Simulation summary

According to r2SCAN+rVV10 with HSE06 band edges, a Co atom occupying a vanadium lattice site in alphaII-VO5P (in the growth that favours it most) has a defect formation energy at the valence band maximum (q = +1) of 2.69 eV, a defect formation energy at the valence band maximum (q = 0) of 2.69 eV, a defect formation energy at the valence band maximum (q = -1) of 4.10 eV and a defect formation energy at the valence band maximum (q = -2) of 6.50 eV.

According to HSE06, a pair made of an In monovacancy and a Mg atom occupying a Zn lattice site in monoclinic ZnGaInO4 [P2/m, monoclinic] (an ordered alloy) (remark: Mg_Zn–v_In(-2) can rearrange into a lower defect; Mg_Zn–v_In can rearrange into a lower defect) has a total magnetization for charge state q = -2 of 1 μ_B.

According to r2SCAN, the (0 1 0) facet of orthorhombic Tl11Cd2Cs5 [Amm2, orthorhombic] (terminated by a half layer of Cs over a half layer of Cs and 2 Tl) has a specific surface energy of 0.3 J/m2.

At the r2SCAN with HSE06 band edges level, an Al atom occupying a Hf lattice site in monoclinic SnHf3O8 [P2, monoclinic] (site 1c at 0.5 0.5 0) shows a number of unpaired spins in charge state +2 of 1, a number of unpaired spins in charge state +1 of 0.00, a number of unpaired spins in charge state 0 of 1 and a number of unpaired spins in charge state -1 of 0.00.